First-principles data

RPBE ΔSCF on r²SCAN+rVV10 geometries run on adsorbate-free Cu (100) facet, surface Cu atom (bonded to 8 Cu, and to P of the adsorbate; 0.1 Å above the adsorbate-free surface's top heavy atom) beside intact adsorbed PH3, coverage 0.99 × 10¹⁴ cm⁻² (remark: its lab check passed, but had no case like this) finished: Cu 2p3/2 binding energy (referenced to the Fermi level, calibrated to one measured line) = 933.04 eV, XPS chemical shift of Cu 2p3/2 from the substrate component = 0.23 eV